Computed values

Ba2SrGa2Si2 (Immm) by r2SCAN => abs. cross section per particle volume (small sphere in water, 400–700 nm) 12 μm²/μm³, abs. cross section per particle volume (small sphere in water, 700–1350 nm) 5.0 μm²/μm³